Relaxed structures from a DFT study of W on Ge's site at the 90° Shockley partial in Ge (Fd-3m)

They can include metastable forms and reference structures, such as a clean host or a free molecule. Learned potentials proposed many of the starting structures, and made any amorphous part.

The defect in the dipole's cell (Ge575W, net moment 2 μB), relaxed in r2SCAN:
576
Lattice="19.6782 -19.7375 0.0104 21.9969 19.7375 -0.0297 0 0 16.0607" pbc="T T T"
Ge 20.498 -16.854 0.032
Ge 22.78 -16.014 0.023
Ge 15.718 -13.571 0.026
Ge 22.693 -13.556 0.014
Ge 18.041 -12.743 0.023
Ge 24.973 -12.687 0.005
Ge 11.007 -10.292 0.027
Ge 18.017 -10.273 0.014
Ge 13.343 -9.451 0.002
Ge 20.341 -9.452 0.007
Ge 20.378 -6.987 0.003
Ge 15.734 -6.157 0.002
Ge 8.611 -6.143 0.016
Ge 36.315 -3.801 0.035
Ge 8.527 -3.666 0.006
Ge 15.838 -3.688 0
Ge 3.824 -2.878 0.033
Ge 18.213 -2.878 -0.006
Ge 31.955 -2.771 0.012
Ge 18.529 -0.426 0.001
Ge 35.855 0.357 0.046
Ge 35.476 2.821 0.027
Ge 7.669 2.918 -0.001
Ge 21.155 2.869 -0.01
Ge 14.356 3.019 0.012
Ge 30.614 3.613 0.045
Ge 23.502 3.7 -0.013
Ge 37.799 3.695 0.012
Ge 16.659 3.763 -0.005
Ge 30.642 6.106 0.021
Ge 16.718 6.199 -0.002
Ge 23.609 6.162 -0.009
Ge 32.993 6.94 0.012
Ge 19.024 7.003 -0.008
Ge 25.95 6.974 -0.006
Ge 25.981 9.443 -0.003
Ge 19.044 9.45 0
Ge 14.452 10.252 0.015
Ge 21.348 10.278 -0.006
Ge 28.314 10.261 0.011
Ge 14.415 12.684 0.043
Ge 21.312 12.736 0.002
Ge 28.288 12.739 0.002
Ge 16.702 13.5 0.012
Ge 23.617 13.561 -0.002
Ge 23.519 16.021 0.004
Ge 18.888 16.803 0.021
Ge 38.222 -0.485 0.054
Ge 3.486 -0.415 0.099
Ge 1.119 0.417 0.059
Ge 7.946 0.45 0.081
Ge 13.924 0.641 0.271
W 33.203 -0.591 0.384
Ge 11.603 0.65 1.306
Ge 11.04 3.002 1.84
Ge 12.198 -6.081 1.948
Ge 12.235 -3.576 1.878
Ge 28.991 -0.471 1.889
Ge 24.365 0.404 1.911
Ge 8.715 7.075 1.931
Ge 17.032 -16.847 2.042
Ge 19.331 -16.014 2.039
Ge 19.23 -13.555 2.028
Ge 26.123 -13.521 1.998
Ge 14.506 -12.786 2.035
Ge 21.534 -12.729 2.018
Ge 14.504 -10.29 2.018
Ge 21.505 -10.271 2.01
Ge 28.38 -10.239 1.971
Ge 16.843 -9.458 2.024
Ge 30.693 -9.48 1.987
Ge 9.837 -9.433 2.034
Ge 23.809 -9.435 2.005
Ge 30.69 -7.058 1.985
Ge 16.88 -6.979 2.021
Ge 23.845 -6.984 1.998
Ge 9.844 -6.924 2.019
Ge 19.227 -6.167 2.012
Ge 26.158 -6.165 1.983
Ge 5.03 -3.687 2.046
Ge 19.337 -3.7 2.012
Ge 26.27 -3.714 1.974
Ge 21.689 -2.873 1.994
Ge 28.589 -2.911 1.988
Ge 14.681 -2.816 1.985
Ge 21.986 -0.42 1.973
Ge 17.494 0.423 2.029
Ge 39.346 0.424 2.027
Ge 31.762 2.665 2.046
Ge 4.259 2.89 2.024
Ge 17.718 2.88 2.007
Ge 24.666 2.859 1.978
Ge 34.166 3.536 2.027
Ge 27.06 3.641 1.97
Ge 20.041 3.703 2
Ge 6.505 3.773 1.983
Ge 13.269 3.898 1.993
Ge 27.128 6.124 1.987
Ge 34.168 6.057 2.014
Ge 20.144 6.16 2
Ge 13.295 6.303 2.003
Ge 29.486 6.928 2.041
Ge 15.605 7.034 2.006
Ge 22.464 6.992 1.997
Ge 29.505 9.431 2.019
Ge 15.606 9.461 2.017
Ge 22.498 9.454 2.004
Ge 17.901 10.271 2.01
Ge 24.819 10.28 2.002
Ge 17.864 12.713 2.019
Ge 24.793 12.747 2.009
Ge 20.149 13.548 2.014
Ge 27.113 13.581 2.009
Ge 20.056 15.999 2.027
Ge 22.329 16.846 2.011
Ge 22.001 19.308 2.02
Ge 32.957 -6.204 2.057
Ge 32.913 -3.749 2.076
Ge 35.211 -2.967 2.058
Ge 7.352 -2.825 2.051
Ge 15.178 -0.385 2.081
Ge 4.66 0.438 2.104
Ge 34.844 -0.518 2.247
Ge 7.076 -0.355 2.206
Ge 31.429 0.148 2.154
Ge 11.737 -0.355 3.611
Ge 27.762 0.358 3.849
Ge 11.13 -2.764 3.913
Ge 25.422 -0.427 3.934
Ge 9.883 3.857 3.861
Ge 9.87 6.281 3.915
Ge 20.504 -16.847 4.049
Ge 22.785 -16.008 4.041
Ge 15.742 -13.556 4.038
Ge 22.687 -13.556 4.028
Ge 18.06 -12.733 4.035
Ge 24.975 -12.725 4.016
Ge 11.006 -10.303 4.035
Ge 18.03 -10.269 4.026
Ge 24.941 -10.281 4.009
Ge 27.233 -9.462 3.987
Ge 13.334 -9.427 4.017
Ge 20.352 -9.45 4.019
Ge 20.388 -6.989 4.012
Ge 27.241 -7.035 3.993
Ge 13.352 -6.922 3.99
Ge 29.55 -6.301 3.992
Ge 22.71 -6.159 4.004
Ge 8.681 -6.052 4.038
Ge 15.716 -6.129 4.027
Ge 29.586 -3.897 3.99
Ge 22.825 -3.702 3.993
Ge 15.793 -3.648 4.031
Ge 8.668 -3.53 4.031
Ge 3.797 -2.883 4.044
Ge 18.19 -2.864 4.02
Ge 25.153 -2.88 3.975
Ge 1.129 0.426 4.04
Ge 20.882 0.414 4.013
Ge 28.187 2.794 4.001
Ge 14.291 2.908 3.976
Ge 21.168 2.869 4
Ge 35.515 2.882 4.029
Ge 7.616 3.02 4.018
Ge 16.604 3.709 4.009
Ge 23.517 3.697 3.985
Ge 37.833 3.72 4.019
Ge 16.695 6.163 4.011
Ge 23.621 6.165 3.996
Ge 32.996 6.923 4.022
Ge 19.006 6.979 4.006
Ge 25.965 6.979 3.99
Ge 12.158 7.077 4.005
Ge 19.035 9.43 4.011
Ge 12.151 9.497 4.007
Ge 26 9.459 4.002
Ge 14.457 10.271 4.018
Ge 21.338 10.266 4.013
Ge 28.337 10.3 4.014
Ge 14.434 12.703 4.034
Ge 21.305 12.723 4.02
Ge 28.335 12.796 4.012
Ge 16.721 13.519 4.033
Ge 23.605 13.555 4.014
Ge 23.502 16.013 4.019
Ge 18.91 16.838 4.038
Ge 36.34 -3.777 4.065
Ge 3.462 -0.42 4.052
Ge 18.507 -0.411 4.074
Ge 38.317 -0.433 4.057
Ge 14.034 0.446 4.06
Ge 36.001 0.451 4.113
Ge 30.639 3.511 4.086
Ge 30.656 6.038 4.054
Ge 31.812 -2.994 4.155
Ge 8.038 0.631 4.31
Ge 31.304 -0.623 4.609
Ge 10.351 0.64 5.346
Ge 28.986 -0.631 5.696
Ge 10.916 2.982 5.869
Ge 19.228 -13.557 6.048
Ge 26.119 -13.509 6.039
Ge 14.553 -12.734 6.044
Ge 21.532 -12.735 6.039
Ge 14.528 -10.257 6.023
Ge 21.497 -10.278 6.031
Ge 28.384 -10.256 5.991
Ge 23.801 -9.451 6.017
Ge 30.684 -9.458 6.024
Ge 9.835 -9.444 6.042
Ge 16.863 -9.442 6.031
Ge 16.896 -6.973 6.023
Ge 23.826 -7.002 6.014
Ge 30.682 -7.037 6.025
Ge 9.842 -6.936 6.04
Ge 19.239 -6.164 6.019
Ge 26.132 -6.195 6
Ge 12.192 -6.089 6.014
Ge 26.204 -3.756 5.994
Ge 5.012 -3.705 6.04
Ge 19.354 -3.702 6.012
Ge 12.221 -3.586 5.988
Ge 28.509 -3.004 5.969
Ge 21.705 -2.872 6.002
Ge 35.184 -2.926 6.05
Ge 7.314 -2.818 6.029
Ge 22.009 -0.421 6.003
Ge 24.352 0.417 5.961
Ge 4.261 2.901 6.041
Ge 17.705 2.871 6.017
Ge 24.646 2.871 5.996
Ge 13.228 3.743 5.992
Ge 20.038 3.693 6.005
Ge 27.02 3.677 5.984
Ge 6.513 3.794 6.048
Ge 27.113 6.148 6.002
Ge 13.263 6.189 5.997
Ge 20.143 6.154 6.01
Ge 34.229 6.151 6.031
Ge 29.471 6.945 6.025
Ge 8.729 7.048 5.951
Ge 15.569 6.996 6.013
Ge 22.466 6.981 6.006
Ge 15.586 9.44 6.023
Ge 22.498 9.444 6.015
Ge 29.499 9.441 6.019
Ge 17.894 10.244 6.018
Ge 24.818 10.266 6.011
Ge 17.87 12.686 6.026
Ge 24.787 12.734 6.017
Ge 20.151 13.549 6.029
Ge 27.103 13.567 6.017
Ge 20.066 16.005 6.042
Ge 22.344 16.851 6.035
Ge 22.076 19.321 6.048
Ge 17.027 -16.849 6.069
Ge 19.327 -16.017 6.06
Ge 32.983 -6.263 6.069
Ge 32.961 -3.843 6.113
Ge 14.636 -2.815 6.065
Ge 34.934 -0.454 6.077
Ge 6.79 -0.382 6.141
Ge 4.481 0.433 6.091
Ge 17.326 0.426 6.084
Ge 39.419 0.431 6.056
Ge 31.996 2.784 6.112
Ge 34.31 3.677 6.059
Ge 14.898 -0.347 6.198
Ge 32.631 0.371 6.393
Ge 10.219 -0.389 7.626
Ge 27.945 0.344 7.782
Ge 10.85 -2.801 7.92
Ge 25.524 -0.43 7.92
Ge 9.884 3.841 7.911
Ge 22.692 -13.557 8.048
Ge 24.971 -12.691 8.038
Ge 18.022 -10.266 8.045
Ge 24.947 -10.249 8.029
Ge 13.344 -9.451 8.032
Ge 20.345 -9.447 8.038
Ge 27.249 -9.432 7.999
Ge 13.379 -6.962 8.005
Ge 20.379 -6.984 8.033
Ge 27.27 -6.992 8.008
Ge 15.735 -6.157 8.033
Ge 22.704 -6.161 8.022
Ge 29.577 -6.192 8.027
Ge 8.61 -6.142 8.045
Ge 36.328 -3.801 8.03
Ge 8.525 -3.665 8.036
Ge 15.84 -3.687 8.029
Ge 22.815 -3.699 8.017
Ge 29.611 -3.746 8.023
Ge 18.215 -2.878 8.022
Ge 25.148 -2.875 7.999
Ge 18.534 -0.426 8.025
Ge 20.873 0.415 7.994
Ge 28.206 2.811 7.958
Ge 7.667 2.919 8.031
Ge 21.155 2.868 8.015
Ge 14.355 3.018 8.039
Ge 30.616 3.591 8.031
Ge 23.502 3.698 8.005
Ge 16.659 3.763 8.021
Ge 30.646 6.092 8.027
Ge 16.718 6.2 8.02
Ge 23.609 6.16 8.015
Ge 9.861 6.263 7.961
Ge 32.994 6.94 8.031
Ge 12.161 7.035 8
Ge 19.026 6.998 8.019
Ge 25.95 6.973 8.012
Ge 19.048 9.444 8.026
Ge 25.98 9.443 8.022
Ge 12.157 9.456 8.003
Ge 14.458 10.248 8.039
Ge 21.35 10.277 8.024
Ge 28.313 10.261 8.027
Ge 21.316 12.734 8.034
Ge 28.287 12.74 8.026
Ge 16.721 13.501 8.024
Ge 23.619 13.562 8.031
Ge 23.524 16.022 8.04
Ge 18.896 16.832 8.042
Ge 20.5 -16.852 8.073
Ge 22.782 -16.014 8.06
Ge 15.733 -13.56 8.06
Ge 18.052 -12.733 8.056
Ge 11.006 -10.292 8.054
Ge 3.827 -2.876 8.069
Ge 38.336 -0.437 8.058
Ge 1.132 0.42 8.128
Ge 36.033 0.384 8.061
Ge 7.938 0.45 8.115
Ge 35.521 2.825 8.07
Ge 37.823 3.712 8.057
Ge 14.434 12.679 8.066
Ge 31.922 -2.996 8.154
Ge 3.493 -0.413 8.15
Ge 13.925 0.64 8.3
Ge 32.476 -0.653 8.669
Ge 11.604 0.648 9.334
Ge 34.737 -0.646 9.847
Ge 12.236 -3.575 9.908
Ge 28.771 -0.443 9.927
Ge 24.346 0.407 9.937
Ge 11.04 3 9.87
Ge 26.12 -13.527 10.03
Ge 14.499 -10.297 10.05
Ge 21.5 -10.275 10.043
Ge 28.374 -10.251 10.003
Ge 30.687 -9.5 10.019
Ge 23.804 -9.439 10.038
Ge 30.679 -7.082 10.019
Ge 23.835 -6.987 10.03
Ge 9.844 -6.922 10.048
Ge 19.223 -6.169 10.043
Ge 26.145 -6.168 10.017
Ge 12.198 -6.08 9.977
Ge 19.333 -3.701 10.042
Ge 26.241 -3.714 10.012
Ge 21.684 -2.875 10.023
Ge 28.554 -2.91 10.041
Ge 14.683 -2.815 10.014
Ge 21.974 -0.42 10.001
Ge 17.72 2.882 10.034
Ge 24.653 2.861 10.002
Ge 20.044 3.702 10.028
Ge 27.041 3.652 9.986
Ge 6.504 3.769 10.017
Ge 13.27 3.895 10.021
Ge 27.121 6.133 10.01
Ge 34.152 6.053 10.038
Ge 20.145 6.16 10.03
Ge 13.297 6.3 10.031
Ge 29.477 6.943 10.041
Ge 15.608 7.025 10.032
Ge 22.466 6.989 10.026
Ge 8.712 7.066 9.963
Ge 15.612 9.449 10.039
Ge 29.501 9.441 10.034
Ge 22.498 9.452 10.034
Ge 17.906 10.265 10.032
Ge 24.82 10.277 10.032
Ge 17.87 12.705 10.037
Ge 24.793 12.744 10.041
Ge 20.15 13.552 10.042
Ge 27.114 13.578 10.04
Ge 20.051 16.004 10.046
Ge 22.327 16.846 10.046
Ge 17.028 -16.86 10.089
Ge 19.325 -16.019 10.079
Ge 19.226 -13.56 10.062
Ge 14.496 -12.795 10.063
Ge 21.53 -12.733 10.052
Ge 16.839 -9.463 10.055
Ge 9.835 -9.431 10.06
Ge 16.877 -6.982 10.053
Ge 32.969 -6.3 10.109
Ge 5.031 -3.69 10.079
Ge 35.215 -3.033 10.054
Ge 7.352 -2.827 10.085
Ge 15.183 -0.384 10.109
Ge 17.501 0.424 10.057
Ge 39.316 0.409 10.109
Ge 31.689 2.776 10.109
Ge 4.259 2.887 10.06
Ge 34.155 3.527 10.053
Ge 21.983 19.305 10.089
Ge 32.956 -3.881 10.157
Ge 7.076 -0.356 10.245
Ge 4.659 0.435 10.153
Ge 31.057 0.372 10.335
Ge 11.742 -0.355 11.64
Ge 11.132 -2.763 11.943
Ge 27.658 0.392 11.922
Ge 9.884 3.851 11.891
Ge 9.869 6.274 11.946
Ge 24.972 -12.729 12.048
Ge 24.937 -10.284 12.04
Ge 27.23 -9.465 12.018
Ge 13.331 -9.427 12.046
Ge 20.377 -7 12.044
Ge 27.236 -7.037 12.022
Ge 13.351 -6.921 12.021
Ge 29.546 -6.305 12.021
Ge 22.698 -6.167 12.037
Ge 29.581 -3.896 12.026
Ge 22.806 -3.709 12.028
Ge 25.128 -2.883 12.015
Ge 25.349 -0.425 11.987
Ge 35.61 0.316 12.019
Ge 28.137 2.827 12.035
Ge 14.293 2.908 12.006
Ge 21.168 2.869 12.033
Ge 7.618 3.015 12.05
Ge 16.607 3.709 12.04
Ge 23.516 3.696 12.019
Ge 16.697 6.163 12.042
Ge 23.621 6.164 12.028
Ge 32.985 6.929 12.048
Ge 19.007 6.981 12.038
Ge 25.966 6.979 12.023
Ge 12.157 7.065 12.035
Ge 19.033 9.434 12.043
Ge 12.15 9.482 12.037
Ge 26 9.459 12.033
Ge 21.337 10.266 12.043
Ge 28.338 10.296 12.042
Ge 21.301 12.724 12.05
Ge 28.337 12.793 12.042
Ge 23.603 13.551 12.047
Ge 20.501 -16.854 12.085
Ge 22.781 -16.012 12.076
Ge 15.707 -13.598 12.068
Ge 22.684 -13.561 12.06
Ge 18.032 -12.76 12.066
Ge 11.003 -10.298 12.064
Ge 18.014 -10.29 12.057
Ge 20.338 -9.464 12.05
Ge 8.682 -6.054 12.068
Ge 15.715 -6.129 12.058
Ge 36.345 -3.813 12.066
Ge 15.793 -3.647 12.062
Ge 8.67 -3.532 12.062
Ge 3.793 -2.889 12.078
Ge 18.19 -2.863 12.052
Ge 38.081 -0.458 12.06
Ge 3.449 -0.426 12.1
Ge 18.509 -0.409 12.107
Ge 1.108 0.418 12.097
Ge 14.039 0.446 12.089
Ge 20.885 0.414 12.05
Ge 35.439 2.806 12.057
Ge 30.556 3.628 12.111
Ge 37.776 3.664 12.05
Ge 30.622 6.116 12.081
Ge 14.466 10.224 12.053
Ge 14.449 12.64 12.078
Ge 16.72 13.49 12.052
Ge 23.496 16.01 12.051
Ge 18.893 16.841 12.054
Ge 31.824 -3.023 12.178
Ge 8.047 0.628 12.341
Ge 31.235 -0.65 12.583
Ge 10.358 0.639 13.377
Ge 28.925 -0.642 13.713
Ge 10.92 2.981 13.901
Ge 28.379 -10.266 14.02
Ge 23.794 -9.458 14.047
Ge 23.82 -7.01 14.044
Ge 26.126 -6.201 14.03
Ge 12.192 -6.088 14.045
Ge 26.191 -3.764 14.025
Ge 19.348 -3.706 14.046
Ge 12.222 -3.585 14.018
Ge 28.496 -3.02 14.006
Ge 21.697 -2.875 14.04
Ge 24.338 0.419 14.03
Ge 24.637 2.874 14.038
Ge 13.231 3.741 14.024
Ge 20.039 3.695 14.039
Ge 27.007 3.686 14.04
Ge 13.264 6.186 14.029
Ge 20.142 6.156 14.044
Ge 27.108 6.156 14.044
Ge 8.726 7.041 13.981
Ge 22.467 6.981 14.039
Ge 22.497 9.444 14.046
Ge 24.819 10.264 14.044
Ge 24.787 12.731 14.048
Ge 27.105 13.561 14.049
Ge 16.994 -16.874 14.093
Ge 19.302 -16.037 14.086
Ge 19.211 -13.575 14.076
Ge 26.117 -13.513 14.069
Ge 14.532 -12.751 14.072
Ge 21.519 -12.746 14.068
Ge 14.518 -10.268 14.053
Ge 21.489 -10.288 14.061
Ge 16.854 -9.452 14.061
Ge 30.677 -9.476 14.051
Ge 9.835 -9.442 14.075
Ge 30.672 -7.061 14.051
Ge 16.89 -6.98 14.053
Ge 9.843 -6.936 14.072
Ge 32.971 -6.311 14.082
Ge 19.234 -6.169 14.051
Ge 32.943 -3.905 14.146
Ge 5.013 -3.711 14.071
Ge 35.187 -3.035 14.069
Ge 7.315 -2.822 14.059
Ge 14.636 -2.814 14.096
Ge 21.999 -0.422 14.052
Ge 4.494 0.431 14.118
Ge 17.327 0.428 14.118
Ge 39.252 0.391 14.064
Ge 4.264 2.898 14.07
Ge 17.706 2.873 14.051
Ge 31.88 2.895 14.102
Ge 34.254 3.656 14.075
Ge 6.514 3.791 14.077
Ge 34.203 6.138 14.062
Ge 15.572 6.987 14.051
Ge 29.46 6.967 14.078
Ge 15.589 9.427 14.068
Ge 29.495 9.455 14.06
Ge 17.889 10.247 14.054
Ge 17.858 12.692 14.065
Ge 20.14 13.549 14.058
Ge 20.049 16.006 14.061
Ge 22.328 16.849 14.063
Ge 21.978 19.31 14.072
Ge 34.701 -0.614 14.157
Ge 6.798 -0.385 14.17
Ge 14.898 -0.346 14.229
Ge 32.194 0.475 14.479
Ge 10.224 -0.39 15.656
Ge 28.004 0.328 15.856
Ge 9.886 3.842 15.941
Ge 27.257 -9.42 16.026
Ge 13.379 -6.963 16.035
Ge 27.289 -6.975 16.034
Ge 29.6 -6.165 16.047
Ge 22.818 -3.699 16.05
Ge 29.683 -3.712 16.032
Ge 25.154 -2.874 16.035
Ge 10.851 -2.802 15.951
Ge 25.559 -0.431 15.968
Ge 20.866 0.416 16.037
Ge 28.217 2.806 15.999
Ge 9.861 6.263 15.991
Ge 12.16 7.035 16.031
Ge 12.154 9.455 16.035
Ge 24.953 -10.243 16.057
Ge 22.705 -6.162 16.054
